First-principles data

At the OFR2 level, ZrHfNb2N4 in P3m1 shows a cell volume per atom of 11.1 Å³/atom.
According to DFT (PBEsol), K2PdH6 in Fm-3m has a cell volume per atom of 14.6 Å³/atom.
At the HSE06 hybrid DFT level, HfV3Ga2C2 in P3m1 shows a calculated energy gap of 0.00 eV.
According to mBJ, NaCu2VSe4 in P-42m (remark: doubtful) has a directionally averaged hole effective mass (harmonic mean) of 0.838 m_0.